DFT results

We ran r2SCAN+rVV10 on the reaction Si-C + CH3OH → Si-OCH3 + H-C of one molecule with one Si-C bond in hydrogenated amorphous silicon carbide (SiC:H) with 42% H (modelled as Si40C44H60) (at one 1.89 Å bond picked for a low product, with the attacked Si bonded to 4 C, and the leaving C to 1 H and 3 Si at angles of 84°, 113° and 116° to the bond) (remark: the glass is a bond-switching model) and found that its zero-point contribution to the precursor-state energy (referenced to the gas-phase molecule and pristine glass) is 0.08 eV, its zero-point energy correction to the transition-state energy relative to the free gas and the empty glass is 0.04 eV and its zero-point energy correction to the reaction energy (relative to the free gas and the empty glass) is 0.09 eV.